| compound | symmetry | theory | total magnetic moment per atom [Bohr magnetons per atom] |
|---|---|---|---|
| BaPdAg | P213 | PBE | 0.00 |
| LiZnSi | F-43m | PBEsol | 0.00 |
| LiRhAl₂ | #225 | r²SCAN | 0.00 |
| Na₂LiF₃ | #164 | PBEsol | 0.00 |
| Sc₄RuCu | #97 | PBE | 0.00 |
| LaHgAlSe₄ | #40 | r²SCAN | 0.00 |
| NaTlSe | Pnma | HSE06+D3 | 0.00 |
| KI | #194 | r²SCAN | 0.00 |
| BiTaO4 | P21 | r²SCAN+D3 | 0.00 |
| LaGeBr | #129 | r²SCAN+rVV10 | 0.00 |
| ZnAl2GeN4 | Pmn21 | r²SCAN+rVV10 | 0.00 |
| Ca₂RhPdH₆ | #225 | r²SCAN | 0.00 |
| Sr2Pt2Cd | Immm | r²SCAN | 0.00 |
| RaPdN₂ | #10 | r²SCAN | 0.00 |
| YScRu₄B₄ | #22 | r²SCAN | 0.00 |
| YAuPb | #216 | PBE | 0.00 |